First-principles data

With HSE06 hybrid DFT, we obtain for the V_Zn–H_i complex in zinc monoxide (ZnO) (charge 0, spin 1/2, about C1 symmetry, nucleus: Zn with 4 O at 1.94 to 2.00 Å, 2.0 Å from the atom with the most spin, the lower in isotropic coupling's size of 2 such) (remark: the isotropic part lacks core polarization) a principal ⁶⁷Zn hyperfine value (smallest in size) of -15.5 MHz, a principal ⁶⁷Zn hyperfine value (middle in size) of -17.1 MHz and a principal ⁶⁷Zn hyperfine value (largest in size) of -21.3 MHz.